DFT results

At the rev-vdW-DF2 level, Sc2Ru3Sn in P-3m1 shows an electronic density of states near the Fermi level (within about 0.2 eV) of 0.764 states/eV per atom.

At the MS0 level, Mo3Pt in Pm-3n, No. 223 (on the lattice of Nb3Pt) (remark: doubtful: the average over energy may be far from the value at the Fermi level itself, and can even change the other way) shows an electronic density of states near the Fermi level (within about 0.2 eV) of 1.192 states/eV per atom.

According to revTPSS, MgZnIn in P-62m, No. 189 has an electronic density of states near the Fermi level (within about 0.2 eV) of 0.303 states/eV per atom.

According to LAK, Ta6GaSb in Pm-3, No. 200 has an electronic density of states near the Fermi level (within about 0.2 eV) of 1.032 states/eV per atom.

According to DFT-HSE06, TaPt in Pmma, No. 51 has an electronic density of states near the Fermi level (within about 0.2 eV) of 0.624 states/eV per atom and an avg. Fermi velocity v_F of 4.712 10⁵ m/s.

According to DFT-HSE06, Ir2CoNi in C2/m (-0.75% uniaxial strain along [100]) has an electronic density of states near the Fermi level (within about 0.2 eV) of 0.402 states/eV per atom, an electron spin polarization in an energy window around E_F of -23.93 %, a max. atomic spin moment m_s of 2.397 Bohr magnetons, an elastic strain energy of 1.002 meV/atom and a uniaxial stress (tension positive) of -3.318 GPa.

At the DFT-PBEsol level, La4Se3S in Pm-3m, No. 221 (on the lattice of Y4Se3S) (remark: doubtful: the k-mesh, or the interpolation on it, may be too coarse) shows an electronic density of states near the Fermi level (within about 0.2 eV) of 0.423 states/eV per atom.

At the SOGGA11 level, Mo2NbSb in P42/mmc shows an electronic density of states near the Fermi level (within about 0.2 eV) of 0.544 states/eV per atom.